w-BN in P6₃mc, #186, +3% biaxial strain in the (0001) plane by r²SCAN -> lowest q = 0 optical phonon frequency ν_opt (minus sign if imaginary) 482.9 cm⁻¹, mean clamped-ion dielectric constant 4.516 [measured: unstrained BN (phase not stated): electronic permittivity 4.5 (optical dielectric constant)]
L12 Pt₃In in Pm-3m, #221 by CHGNet 0.3.0 (machine-learned potential) -> lowest q = 0 optical phonon frequency ν_opt (minus sign if imaginary) 70.63 cm⁻¹